Calculated properties

Formula  Case  Theory  Kinetic energy of the W along the normal (at 13.65 fs) [eV]  Kinetic energy of the W along the normal (at 25.17 fs) [eV]  Kinetic energy of the W along the normal (at 39.76 fs) [eV]  Kinetic energy of the W along the normal (at 52.59 fs) [eV]  Kinetic energy of the W along the normal (at 69.16 fs) [eV]  Kinetic energy of the W along the normal (at 86.98 fs) [eV]
initially clean W(110) with 10.6 O atoms added per nm²  recoil ejection of W from the surface, kick along the outward normal to the W atom, which has 10 W-W and 3 W-O bonds to the surface and lies 1.16 Å below the highest atom, 0.85 nm² cell at 0 K, one trajectory after a recoil of 17.97 eV  r2SCAN molecular dynamics  15.46  13.49  12.27  10.75  9.24  6.39